Calculated properties

- B4N3P (space group P3m1, no. 156): DFT (r2SCAN) density of states within about 0.2 eV of the Fermi level 0.041 states/eV per atom
- InGa (space group Aem2, no. 39), +2.4% uniaxial strain parallel to [001]: DFT (r2SCAN) lattice constant a 9.623 Å, lattice constant b 4.903 Å, lattice constant c 8.236 Å, density 6.309 g/cm³, mean distance to the nearest neighbour 2.704 Å, shortest distance from In to its first shell of neighbours 2.826 Å